{"formula": "LaAgMgAl₄", "sg": "P4/mmm", "xc": "PET-OMAD-S (machine-learned potential)", "G_VRH [GPa]": 37.20, "VRH Young's modulus [GPa]": 93.79, "C11 [GPa]": 119.6, "C12 [GPa]": 18.85, "C13 [GPa]": 45.53, "C33 [GPa]": 137.7}
{"formula": "VWMo2Si8", "sg": "P4/mmm", "xc": "HSE06", "mean atomic volume [A^3/atom]": 13.1}
{"formula": "Zn₂Ni₃In", "sg": "R3̄m", "xc": "PBEsol", "remark": "without LO-TO splitting", "ω_max(Γ) [cm-1]": 362}
{"formula": "NaZnSeH", "sg": "R-3m", "case": "-0.75% biaxial strain in the (11-20) plane", "xc": "r2SCAN", "cell parameter along the c axis [Å]": 32.06, "D_calc [g cm⁻³]": 3.870, "mean NN distance [Å]": 2.096, "minimum first-shell coordination distance d_min of Se [Å]": 2.474, "longest Se bond length in the first coordination shell [Å]": 2.481, "relative change in the (112̄0) interplanar spacing [%]": 0.438}
{"formula": "TaW₂Ru", "sg": "F4̄3m", "xc": "LDA", "DOS within ~0.2 eV of EF [states/eV per atom]": 0.750, "G_VRH [GPa]": 127.0, "VRH Young's modulus [GPa]": 334.9, "C11 [GPa]": 473.2, "C12 [GPa]": 224.7, "C44 [GPa]": 128.8}
{"formula": "CaLaZn₂As₂", "sg": "P3̄m1", "xc": "r2SCAN", "bulk resistivity at room temperature [μΩ cm]": 96.9}
{"formula": "Sn₂Sc₂Se₅", "sg": "P3̄m1", "xc": "r2SCAN", "remark": "doubtful: it includes the strain energy of another functional's geometry", "ΔEf [eV per atom]": -1.20}
{"formula": "K₂CoF₂Br₂", "sg": "C2/m", "case": "+1% biaxial strain in the (001) plane", "xc": "r2SCAN", "remark": "without LO-TO splitting", "ω_max(Γ) [cm-1]": 471}
{"formula": "Cs2Sn2PSb", "sg": "P3m1", "xc": "SOGGA11", "electron effective mass m* [m_e]": 0.33}
{"formula": "BaZnSnSi2", "sg": "I-4m2", "xc": "PET-MAD-S 1.6 (machine-learned potential)", "C44 [GPa]": 19.79, "Poisson's ratio from the Hill-averaged bulk and shear moduli": 0.372, "longitudinal acoustic velocity (polycrystalline average) [km/s]": 3.632, "transverse acoustic velocity vT in polycrystalline form [km/s]": 1.641, "θD from elastic constants [K]": 192.5}
{"formula": "NiAu₃In₂", "sg": "P3̄m1", "xc": "HISS", "calculated VBM–CBM gap [eV]": 0.00}
{"formula": "Al₂S₂ClBr", "sg": "Cm", "xc": "rVV10", "ΔEf [eV per atom]": -1.36}
{"formula": "Ta₂AsP", "sg": "Imm2", "xc": "HSE06", "mean atomic volume [A^3/atom]": 16.4}
{"formula": "BeCdGe₂P₄", "sg": "I4̄", "xc": "r2SCAN", "D_calc [g cm⁻³]": 4.077, "mean NN distance [Å]": 2.285, "lattice parameter a [Å]": 5.444, "cell parameter along the c axis [Å]": 10.74, "mean bond length between the Ge site and its 4 nearest neighbours [Å]": 2.340}
{"formula": "ZrMoGe₄", "sg": "Cmmm", "case": "on the lattice of WMoGe4", "xc": "HISS", "DOS within ~0.2 eV of EF [states/eV per atom]": 0.264}
{"formula": "Hf₃Cu₂Zn", "sg": "P4/mmm", "xc": "r2SCAN", "remark": "doubtful", "mean atomic volume [A^3/atom]": 17.1}